crystal & space group & case & method & remark & result \\
\hline
InGaAs$_{2}$ & - & As primary knock-on atom (PKA), CuAu-ordered ZB, first shell 2 Ga and 2 In, 144 atoms per supercell, 0 K, recoil direction [-1 0.89 0.53], 12° off the closest bond, b = 0.5 Å from the Ga atom 2.4 Å downstream, single run, E$_{R}$ = 10.9 eV & r2SCAN molecular dynamics & - & recoil atom displacement after 7.3 fs 0.38 angstrom; recoil atom displacement after 9.52 fs 0.49 angstrom; recoil atom displacement after 11.85 fs 0.60 angstrom; recoil atom displacement after 20.59 fs 0.91 angstrom; recoil atom displacement after 27.65 fs 1.01 angstrom; recoil atom displacement after 40.87 fs 1.05 angstrom \\
zinc blende BP & F$\bar{4}$3m & Sr dopant on a B site & DD-RSH-CAM & - & Sr–P nearest-neighbour bond length for charge +1 2.45 angstrom; off-center distance of the Sr dopant, charge state +1 0.86 angstrom; Sr–P nearest-neighbour bond length for charge 0 2.48 angstrom; off-center distance of the Sr dopant, charge state 0 0.86 angstrom; Sr–P nearest-neighbour bond length for charge -1 2.53 angstrom; off-center distance of the Sr dopant, charge state -1 0.85 angstrom \\
bare Cu(111) slab & - & C atom (bonded to 3 H and C; C-C 1.52 Å; one of 2 alike) of intact adsorbed Ti(OiPr)4, surface coverage 0.67 nm⁻² & PBEsol ΔSCF on r2SCAN+rVV10 geometries & its lab check passed, but had no case like this; the hole is probably overscreened in this small cell; a charge-transfer final state, so the main line may lie higher & C 1s core-level binding energy relative to E$_{F}$ (calibrated against one experimental peak) 286.32 eV \\
SiI$_{3}$N(CH$_{3}$)$_{2}$ adsorbed on the Si-terminated HfSi(210) surface (b < c < a) & - & - & rev-vdW-DF2 & an adsorbate has partly split; some starts fell apart, so it may be short-lived & shortest bond between an Si atom of the adsorbate and an Si atom of the surface 2.50 angstrom; minimum adsorbate–surface I–Hf distance 2.92 angstrom; max. C-N bond length (adsorbate) 1.46 angstrom; internal N-Si bond length of the adsorbate 1.73 angstrom; max. Si-I bond length (adsorbate) 3.07 angstrom \\
HfZrO$_{4}$ & Pc & pair made of an Al dopant on a Zr site and H at an interstitial site, total magnetic moment 1 μB for q = +1 and 0 μB for q = 0 & DD-r2SCAN & the same atoms are lower as another defect; such values missed their lab check & vertical luminescence energy for conduction-band electron capture, initial defect charge +1 3.96 eV \\
Ta & Im$\bar{3}$m & substitutional Mg on the Ta site at the 1/2⟨111⟩ 71° mixed dislocation, slip vector 1/2⟨111⟩ on (110), line sense along ⟨111⟩, one defect per 8.5 Å of dislocation length & DFT-PBEsol & - & distance between Mg and its closest neighboring atom at the core 2.88 angstrom; Löwdin charge on Mg at the dislocation core 1.17 e; distance of the lowest-energy site from the dislocation core centre 2.4 angstrom; percentage excess in Voronoi volume at its preferred site in the pristine core 9.8 % \\
Mo & Im$\bar{3}$m & N_i–P_Mo defect pair, 108-atom host supercell & DFT (r2SCAN) & - & d(N–P) in the lowest-energy structure found 1.73 angstrom \\
Si-doped GaAlAs$_{2}$ (P-4m2, 6.25% of Al sites substituted, 6.8×10²⁰ cm⁻³) & - & non-SOC calculation, ordered alloy host at its undoped r2SCAN lattice constants, periodic neutral impurity array & DFT (r2SCAN) & the same calculation in HSE06 missed its lab check & calculated doping-induced band gap change between the host-like band edges -0.016 eV \\
monoclinic HfO$_{2}$ & P2$_{1}$/c & pair made of a Ba dopant on a Hf site and a Ba dopant on a Hf site, charge -1, spin 1/2, about C1 symmetry, nucleus: Ba with 10 O at 2.32 to 3.31 Å, part of the defect, 2.45 Å from the atom with the most spin & r2SCAN on HSE06 geometries & this charge is never the stable one; the isotropic part lacks core polarization & isotropic ¹³⁷Ba hyperfine coupling a 66.1 MHz; anisotropic ¹³⁷Ba hyperfine parameter b (A∥ = a + 2b) 24.7 MHz \\
interstitial H in amorphous In-Ga-Mg oxide (In:Ga:Mg = 1:1:1) & - & mean over sites & HSE06 (relaxed in HSE06) & a learned potential made the glass; not checked against measurements; only 9 of 18 sites gave a value; a larger cell would probably lower r2SCAN's barrier at some sites & minimum one-step migration barrier of H from a metal cation to a lattice oxygen, giving OH, in the -1 charge state 1.16 eV \\
a-InGaZnO (In:Ga:Zn = 1:3:2) & - & In atom (bonded to 5 O; to 6 O without the defect; 3.11 Å from the defect) at interstitial H (charge +1; as a hydroxyl; nearest metals Ga at 2.4 Å, Ga at 2.5 Å, Ga at 2.5 Å, Zn at 2.6 Å and In at 3.1 Å) & LAK on r2SCAN geometries & such values missed their lab check, which had only other elements; a learned potential made the glass & ¹¹⁵In quadrupolar coupling constant C_Q -357 MHz \\
NH$_{2}$NH on Ir(111) with 2.5 Me-amd nm⁻² preadsorbed & - & 1.61 nm² cell, Me-amd: N,N'-dimethylacetamidinate & RPBE//rev-vdW-DF2 & the same calculation in rev-vdW-DF2 missed its lab check on clean surfaces & formation energy w.r.t. NH$_{3}$(g) + H$_{2}$(g) 2.00 eV \\